Computed values

GGA-PBEsol gives a (11-20)-oriented surface of ordered In0.5Al0.5P [P3m1, No. 156] (d_slab = 4.0 Å) an electron affinity (EA) of 3.78 eV.

GGA-PBE predicts that a substitutional Nb impurity at the Ti site (next to 1 Hf, 3 Ti and 12 W) in Hf1 Ti2 W8 Zr1 [P3m1, No. 156] (25% Nb-doped) has a DOS within ~0.4 eV of EF of 0.586 states/eV per atom.

PET-MAD-S 1.6 (machine-learned potential) predicts that a substitutional Nb impurity at the Re site in O3 Re1 [P6_322, No. 182] ((0001)-oriented, in-plane biaxial strain of +1.5%, 1 of 6 sites doped) has a ΔE_sub of -3.44 eV.

PBE+D3(BJ) predicts that a nanosheet of Hf1 Pt1 S4 [P2/m, No. 10] (2L) (remark: doubtful: the cells may differ in a second way, such as a distortion that only some of them made, so their differences needn't come from the stated change) has a calculated Eg of 0.96 eV.

MACE-MPA-0 (machine-learned potential) predicts that Mo1 N1 Ti1 [I4_1md, No. 109] has a bulk modulus of 235 GPa.

GGA-PBE predicts that ordered Sc0.5Al0.5N [P3m1, No. 156] has a mean atomic volume of 12.6 Å³/atom.

HSE predicts that a neutral Cl vacancy (5-fold site) in Suzuki-type Na6MnCl8 (30-atom simulation cell) has a calculated largest gap near EF of 2.987 eV, a calculated E_gap (HOMO-LUMO) of 0.911 eV, a net spin magnetisation per cell of 9 μB and a maximum local spin moment of 4.555 μB.

r²SCAN gives a (010)-oriented surface of O4 P1 Sb1 [P2_1/m, No. 11] (d_slab = 18.2 Å) a valence band maximum below the vacuum level of 7.01 eV.

GGA-PBEsol gives a (010)-oriented surface of Ge1 Sc2 Se1 Te3 [Imm2, No. 44] (d_slab = 8.8 Å) a calculated lowest direct bandgap of 0.651 eV.

Experiment gives the (110) surface of GaP (F-43m) a surface energy of 1.9 J/m² (zinc-blende, (110) face). r²SCAN predicts that a (110)-oriented surface of zinc-blende GaP [F-43m, No. 216] (d_slab = 11.5 Å) (remark: doubtful: it includes the strain energy of another functional's geometry) has an E_surf of 0.91 J m⁻².

GGA-PBE gives S substituting for Sb in InAlSb2 [P-4m2] (1 in 16) a cell parameter a of 4.513 Å, a cell length c of 6.455 Å, a ⟨dNN⟩ (dopant site, 4-fold coordination) of 2.648 Å and an atomic volume change ΔΩ/Ω0 of -0.737 %.

HSE06@PBE predicts that a (11-20)-oriented surface of Hg1 S1 Se1 Zn1 [P3m1, No. 156] (d_slab = 6.1 Å) has a calculated Eg of 2.55 eV.

vdW-DF-cx gives Bi substituting for Sn (site 1 of 3) in Sn3SiGe4 [Cm] (1 in 12) (remark: doubtful: it includes the strain energy of another functional's geometry) a ΔE_sub of 0.63 eV.

GGA-PBEsol gives C1 Nb1 W1 [P3m1, No. 156] an elastic constant C13 of 181.1 GPa, an elastic constant C33 of 511.7 GPa, an elastic constant C44 of 140.7 GPa, a polycrystalline Poisson's ratio ν (Hill average) of 0.262, a vL (polycrystal) of 6.352 km s⁻¹ and a polycrystalline shear wave velocity of 3.605 km s⁻¹.

GGA-PBE gives the (010) surface of SnGeO4 [Cmmm] (13.1 Å film) a valence band maximum below the vacuum level of 7.42 eV.

SevenNet-0+D3(BJ) (machine-learned potential) gives As1 B2 Sb1 [P3m1, No. 156] a mean atomic volume of 15.8 Å³/atom.